Crystal	Symmetry	System	Functional	Remark	Result
PbGe2	Imm2, No. 44	-	r2SCAN	-	lowest optical phonon at the zone centre (negative if imaginary) 36.74 cm⁻¹
Pb4GeTe5	I4/mmm, No. 139	-	PBEsol	-	bulk modulus 46 GPa
ScSb2InO6	R3, No. 146	-	r2SCAN	doubtful	mean electronic relative permittivity 4.209; long-wavelength refractive index (mean over directions) 2.052; birefringence (extraordinary less ordinary index) -0.089
Mg2YPd2	I4/mmm, No. 139	-	PBEsol	-	volume 20 Å³/atom
Cu2HgCl2Br2	C2, No. 5	-	GFN1-xTB (tight binding)	-	shear modulus (Hill average) 7.22 GPa; Young's modulus (Hill average) 18.71 GPa; Poisson's ratio (Hill average) 0.295; longitudinal speed of sound in a polycrystal 2.258 km/s; transverse speed of sound in a polycrystal 1.217 km/s
Fr2LaInI6	Fm-3m, No. 225	-	HSE06	-	formation energy -1.5 eV/atom
CaBi2HfO6	R3, No. 146	at p = 6 GPa	AM05	-	volume 14 Å³/atom
ordered Mg0.75Hg0.25S	P-43m, No. 215	+3% (110) biaxial strain	r2SCAN	-	static dielectric constant 9
Re2MoS4SeTe	Cm	-	HSE06+D3(BJ)	-	mean electron effective mass 0.81 m_e
AgPt7Ge2	Cm, No. 8	-	optB88-vdW	doubtful	density of states within about 0.2 eV of the Fermi level 0.554 states/eV per atom
indium monosulfide	Pnnm, No. 58	-0.5% (001) biaxial strain	MACE-MPA-0 (machine-learned potential)	-	energy relative to the unstrained cell 0.367 meV/atom; mean in-plane stress, positive in tension -0.465 GPa
Ge2Si3C3	P3m1, No. 156	-	LDA	-	density of states within about 0.2 eV of the Fermi level 0.237 states/eV per atom